Simulation summary

Task: estimate the r2SCAN with semicore states result for a Zn atom (bonded to 4 O at 1.94 to 2.11 Å) in a-InGaZnO4 at a low density of 4.75 g/cm³ (pristine, quenched model 6) (remark: such values missed their lab check; a learned potential made the glass; the sign means little, as η is near 1).
Answer: electric quadrupole interaction constant C_Q(⁶⁷Zn) 22.7 MHz